Computed values

Within r2SCAN+rVV10, S(i)^{0} in W2VReS8 in No. 25 (24-atom cell, from the pure elements) (remark: doubtful: it includes the strain energy of another functional's geometry) is found to have a defect formation energy of 2.60 eV. Within DFT (PBEsol), Al3P2Sb in Imm2 is found to have an E_form of -0.39 eV per atom. Within DFT (r2SCAN), O(F) in K2NaCuF6 in No. 225 (16.7% O) is found to have an a-axis lattice constant of 8.220 Å, an average distance from the impurity site to its closest neighbour of 1.870 Å and a volume change per atom of 1.490 %. LaScPd2Ga2 in No. 164 was studied in PET-MAD-S 1.6 (machine-learned potential), where its elastic tensor component C44 equals 19.60 GPa, its Poisson's ratio (Hill) equals 0.352, its vL (polycrystal) equals 3.990 km s⁻¹, its aggregate shear-wave velocity VS equals 1.908 km s⁻¹ and its ΘD (elastic) equals 234.8 K.